compound, symmetry, theory, avg. 1NN shell distance (W site) [angstrom]
AgW3, P2/m, DFT (r2SCAN), 2.919